DFT results

hexagonal Ga$_{3}$HgAgBa [P6$_{3}$/mmc]; HSE06; electronic density of states near the Fermi level (within about 0.4 eV) 0.311 states/eV per atom; isotropic shear modulus μ (Hill approximation) 25.94 GPa; E$_{Hill}$ 66.43 GPa; highest zone-center phonon frequency of the computed cell 187.1 cm-1; VRH Poisson's ratio 0.280; isotropic aggregate V$_{P}$ 3.278 km/s
MgLa2CBi [P4/mmm]; r2SCAN+D3(BJ) (remark: doubtful); electronic density of states near the Fermi level (within about 0.4 eV) 0.453 states/eV per atom
rhombohedral Al$_{4}$PtRu [R$\bar{3}$m], substitutional Hg on the Al site (HgAl) (4-fold site), 1 in 16; mBEEF; electronic density of states near the Fermi level (within about 0.4 eV) 0.403 states/eV per atom
tetragonal CrW$_{8}$ [I4/mmm], neutral W vacancy (VW) (14-fold site), 27-atom cell; HSE06; electronic density of states near the Fermi level (within about 0.4 eV) 0.417 states/eV per atom
PdHF6 [C2/m], neutral F vacancy (2-fold site), 32-atom cell; r2SCAN; electronic density of states near the Fermi level (within about 0.4 eV) 0.525 states/eV per atom
tetragonal InNi$_{2}$Mg [P4/mmm], neutral Ni vacancy (VNi), 32-atom cell; r2SCAN+rVV10; electronic density of states near the Fermi level (within about 0.4 eV) 0.516 states/eV per atom
orthorhombic NiCo$_{5}$Ge$_{2}$Si$_{4}$ [Pmm2], substitutional Au on the Ni site (AuNi), 1 in 4; r2SCAN; electronic density of states near the Fermi level (within about 0.4 eV) 0.390 states/eV per atom; spin polarization near E$_{F}$ -14.30 %; net spin magnetization integrated over the cell 11.15 μ_B; maximum local spin moment 0.777 μ_B
tetragonal Mo$_{4}$Ta [I4/mmm], substitutional Mn on the Mo site (MnMo) (8-fold site), 1 in 20; PBEsol; electronic density of states near the Fermi level (within about 0.4 eV) 0.586 states/eV per atom; spin polarization near E$_{F}$ 13.28 %; net spin magnetization integrated over the cell 0.967 μ_B; maximum local spin moment 1.456 μ_B
tetragonal Ga$_{2}$YSb [P4/mmm]; r2SCAN+D3(BJ)+SOC; electronic density of states near the Fermi level (within about 0.4 eV) 0.340 states/eV per atom
triclinic Sn$_{4}$Ag$_{3}$ [P$\bar{1}$], substitutional Au on the Ag site (AuAg) (10-fold site), 1 in 15; r2SCAN; electronic density of states near the Fermi level (within about 0.4 eV) 0.362 states/eV per atom
rhombohedral Zn$_{2}$Ir$_{3}$ [R$\bar{3}$m]; r2SCAN; electronic density of states near the Fermi level (within about 0.4 eV) 0.648 states/eV per atom
tetragonal Zn$_{2}$CuPt$_{9}$ [P4/mmm]; r2SCAN; electronic density of states near the Fermi level (within about 0.4 eV) 0.733 states/eV per atom
Mg2ScZn [I4/mmm]; r2SCAN+D3(BJ)-ATM; electronic density of states near the Fermi level (within about 0.4 eV) 0.471 states/eV per atom
tetragonal ZnZrSc$_{2}$ [P4/mmm], neutral Sc on the Zr site (ScZr), 32-atom cell; r2SCAN+SOC; electronic density of states near the Fermi level (within about 0.4 eV) 0.989 states/eV per atom
triclinic ordered Ga$_{0.7}$Al$_{0.3}$ [P$\bar{1}$], neutral O interstitial (O$_{i}$), 30-atom cell; HSE06 (remark: doubtful); electronic density of states near the Fermi level (within about 0.4 eV) 0.297 states/eV per atom
tetragonal GaSrSi [I4$_{1}$md], substitutional Ba on the Sr site (BaSr), 1 in 10; r2SCAN; electronic density of states near the Fermi level (within about 0.4 eV) 0.402 states/eV per atom
monoclinic Al$_{2}$Ga$_{4}$Ca$_{3}$ [C2/m], neutral Al on the Ca site (AlCa) (12-fold site), 27-atom cell; r2SCAN+SOC; electronic density of states near the Fermi level (within about 0.4 eV) 0.364 states/eV per atom
cubic PtTi$_{3}$ [Pm$\bar{3}$n], substitutional Lu on the Pt site (LuPt), 1 in 8; r2SCAN+SOC; electronic density of states near the Fermi level (within about 0.4 eV) 1.130 states/eV per atom
triclinic Mo$_{3}$W$_{5}$Ta [P$\bar{1}$], substitutional Hf on the Ta site (HfTa), 1 in 4; BEEF-vdW; electronic density of states near the Fermi level (within about 0.4 eV) 0.454 states/eV per atom
cubic SnTaK$_{2}$O$_{6}$ [Fm$\bar{3}$m]; PBEsol; electronic density of states near the Fermi level (within about 0.4 eV) 0.501 states/eV per atom
MgSc2Zn [P4/mmm], neutral O interstitial, 32-atom cell; GAM; electronic density of states near the Fermi level (within about 0.4 eV) 0.862 states/eV per atom
cubic Cu$_{3}$PS$_{4}$ [P$\bar{4}$3m], neutral S on the P site (SP), 32-atom cell; HSE06; electronic density of states near the Fermi level (within about 0.4 eV) 0.160 states/eV per atom
tetragonal Ta$_{5}$HfC$_{6}$ [P4/mmm], substitutional B on the C site (BC) (site 3 of 4), 1 in 24; PBEsol; electronic density of states near the Fermi level (within about 0.4 eV) 0.296 states/eV per atom
monoclinic Si$_{3}$CGe$_{2}$ [Cm], neutral C vacancy (VC), 36-atom cell; PBEsol; electronic density of states near the Fermi level (within about 0.4 eV) 0.153 states/eV per atom
orthorhombic RhMo$_{3}$Nb$_{4}$ [Pmmm], substitutional W on the Nb site (WNb) (next to 4 Mo and 4 Rh), 1 in 16; PBEsol; electronic density of states near the Fermi level (within about 0.4 eV) 0.695 states/eV per atom
NiAs-type AlP, substitutional Si on the P site (SiP), 4.17% Si; HISS; electronic density of states near the Fermi level (within about 0.4 eV) 0.082 states/eV per atom
monoclinic Sc$_{2}$Y$_{3}$SiTe$_{5}$ [C2/m]; HSE06; electronic density of states near the Fermi level (within about 0.4 eV) 0.251 states/eV per atom
NaBa2Ta3O9 [P-3m1]; HSEsol; electronic density of states near the Fermi level (within about 0.4 eV) 0.170 states/eV per atom
orthorhombic Al$_{4}$NPAs$_{2}$ [Pmm2], neutral As on the Al site (AsAl) (next to 1 N), 32-atom cell; HSE12; electronic density of states near the Fermi level (within about 0.4 eV) 0.002 states/eV per atom
monoclinic Sc$_{5}$CO$_{5}$ [C2/m]; LDA; electronic density of states near the Fermi level (within about 0.4 eV) 0.183 states/eV per atom
tetragonal Al$_{5}$RhLa [P4/mmm], substitutional Hg on the Al site (HgAl) (3-fold site), 1 in 20; HSE06; electronic density of states near the Fermi level (within about 0.4 eV) 0.238 states/eV per atom
tetragonal NiTiHf$_{2}$ [P4/mmm], substitutional Nb on the Hf site (NbHf), 1 in 16; PBEsol; electronic density of states near the Fermi level (within about 0.4 eV) 1.034 states/eV per atom